Calculated properties

Q: What does r2SCAN meta-GGA give for Au-197 Moessbauer spectrometry of Au2Mg3PtSc3 (P-62m)?
A: The QS(Au) is -0.31 mm/s, the main component Vzz of the EFG tensor at Au is -2.91 ×10²¹ V/m² and the quadrupole asymmetry parameter for gold is 0.00.

Q: What does r2SCAN meta-GGA give for Au2Ca8Ni (C2/m)?
A: The Au quadrupolar coupling magnitude is 188 MHz and the highest zero-field quadrupole resonance frequency of the Au nuclei is 97.3 MHz.

Q: What does r2SCAN meta-GGA give for Ba3O26Si4Ta6 (P-62m) (for T = 600 K)?
A: The 100 × τ_4ph⁻¹/τ_total⁻¹ for heat-carrying modes is 17 and the tunnelling contribution as a percentage of thermal conductivity is 45.

Task: estimate the r2SCAN meta-GGA result for Ir2MgRh (Imm2).
Answer: main component Vzz of the EFG tensor at Ir 7.19 ×10²¹ V/m², quadrupole asymmetry parameter for iridium 0.82, Ir quadrupolar coupling magnitude 142 MHz and highest zero-field quadrupole resonance frequency of the Ir nuclei 78.4 MHz

Task: estimate the r2SCAN meta-GGA result for SmTl (P4/mmm).
Answer: hull distance 0.0 meV atom⁻¹ and DFT+SOC formation energy -0.537 eV atom⁻¹

Q: What does r2SCAN meta-GGA give for Au-197 Moessbauer spectrometry of AuCuGa2Zr2 (P3m1)?
A: The QS(Au) is 0.40 mm/s, the main component Vzz of the EFG tensor at Au is 3.78 ×10²¹ V/m² and the quadrupole asymmetry parameter for gold is 0.00.

Task: estimate the r2SCAN + spin-orbit coupling result for Co5Mn2Ti (I4/mmm).
Answer: orbital magnetic moment of titanium with spins along c -0.017 μ_B, orbital magnetic moment of manganese with spins along c 0.011 μ_B and orbital magnetic moment of manganese with spins along the a axis 0.015 μ_B

Q: What does r2SCAN meta-GGA give for CLa2Sr (P-3m1)?
A: The closest La–C contact distance is 2.65 Å and the nearest-neighbour spacing d(Sr–Sr) is 3.88 Å.